DFT-LDA gives Cd4SrGe3 [P4/mmm] a near-Fermi-level density of states (DOS, window half-width ≈ 0.2 eV) of 0.235 states/eV per atom.
SCAN gives NbZrHfN3 [P3m1] a near-Fermi-level density of states (DOS, window half-width ≈ 0.2 eV) of 0.330 states/eV per atom.
DFT-LDA predicts that Pt3HfSi4 [Pm] (on the lattice of HfNi3Si4) has a near-Fermi-level density of states (DOS, window half-width ≈ 0.2 eV) of 0.270 states/eV per atom.
r2SCAN meta-GGA gives InHf2N [R-3m] (+2% uniaxial strain along [11-20]) a near-Fermi-level density of states (DOS, window half-width ≈ 0.2 eV) of 0.400 states/eV per atom, an average electron speed at the Fermi level of 4.705 10⁵ m/s, an elastic strain energy of 4.616 meV atom⁻¹ and a uniaxial tensile stress (negative in compression) of 4.135 GPa.